Simulation summary

When alpha-quartz SiO2 (P3221) is calculated with MACE-MPA-0+D3(BJ) (machine-learned potential), the energy relative to the P6222 phase is -14.20 meV/atom.